Calculations on the reaction Ti(CH3CH(CH3)O)* → Ti* + CH3CH(CH3)O* on N/Ti-terminated TiN(100) with rev-vdW-DF2 yield a stretched Ti-O bond length in the TS geometry (bond breaking) of 4.05 angstrom, an imaginary frequency of the transition state (magnitude, rigid slab) of 80 cm-1, a net adsorbate charge at the transition state from Bader analysis of -0.05 e and a ΔZPE‡ (forward) of -0.02 eV.